Simulation summary

r2SCAN on HSE06 geometries run on MgO (Fm-3m), Na on Mg's site next to Na on Mg's site, charge -1, spin 1/2, about C2v symmetry, nucleus: Na with 6 O at 2.21 to 2.30 Å, part of the defect, 2.3 Å from the atom with the most spin, mean of 2 alike (remark: HSE06, which gave the structure, may spread the hole too far; the isotropic part lacks core polarization) finished: isotropic part of the sodium-23 hyperfine tensor = -8.28 MHz, axial component (A∥ − A_iso)/2 of the sodium-23 hyperfine tensor = 2.14 MHz
r2SCAN on HSE06 geometries run on wurtzite AlN (P63mc), Na on Al's site, charge +1, spin 3/2, about C3v symmetry, nucleus: Na with 4 N at 2.19 to 2.22 Å, part of the defect, 2.19 Å from the atom with the most spin (remark: the isotropic part lacks core polarization) finished: isotropic part of the sodium-23 hyperfine tensor = -17.5 MHz, axial component (A∥ − A_iso)/2 of the sodium-23 hyperfine tensor = -2.35 MHz